Calculated properties

Compound & Symmetry & Theory & Remark & Mixing energy relative to MoV₃O₈ and MoTa₃O₈ in the Cm structure [meV per atom] \\
\hline
monoclinic MoTaV₂O₈ & No. 8 & DFT-PBE & doubtful: the cell and its end members may not have kept one structure & -39.55 \\